DFT results

Mg2HgSSe2 (I-4m2) | PBEsol (remark: doubtful) | ⟨ε_∞⟩ 6.451 | average κ_L at 300 K 1.863 W/m-K | in-plane (⊥ c) lattice thermal conductivity at 300 K 2.352 W/m-K | direction-averaged lattice contribution to the thermal conductivity at 300 K with every element isotopically pure 1.899 W/m-K | n_∞ (orientational average) 2.540
LiPO3 (R-3c) | PBEsol (remark: without LO-TO splitting) | highest-frequency Γ mode without LO–TO splitting 1212 cm-1
TiMo2 (I4/mmm) | PET-OMat-S (machine-learned potential) | elastic tensor component C44 46.17 GPa | ν_H 0.357 | isotropic aggregate V_P 5.665 km/s | polycrystalline transverse sound velocity 2.670 km/s | Debye temperature from elastic wave velocities 356.2 K
bcc Rb, +2.4% biaxial strain in the (111) plane, other dimensions held | vdW-DF-cx | resistivity–mean free path product in the basal plane 22.60 10⁻¹⁶ Ω m² | ρλ along the c-axis 22.79 10⁻¹⁶ Ω m² | strain energy 3.854 meV/atom | average in-plane normal stress (+ tensile, − compressive) 0.359 GPa
MgCuBi (F-43m), on the lattice of MgCuSn | LDA | D(E) averaged from about 0.2 eV below to about 0.2 eV above E_F 0.159 states/eV per atom | mean magnitude of the group velocity on the Fermi surface 8.049 10⁵ m/s
hcp Cd | r2SCAN (remark: doubtful) | mean magnitude of the group velocity on the Fermi surface 14.46 10⁵ m/s
ordered Sc0.5Al0.5N (R-3m), -2.4% biaxial strain in the (0001) plane | SevenNet-l3i5 (machine-learned potential) | strain energy 17.80 meV/atom | average in-plane normal stress (+ tensile, − compressive) -12.43 GPa
AlB2-type ZrB2 (P6/mmm) | WC | D(E) averaged from about 0.2 eV below to about 0.2 eV above E_F 0.104 states/eV per atom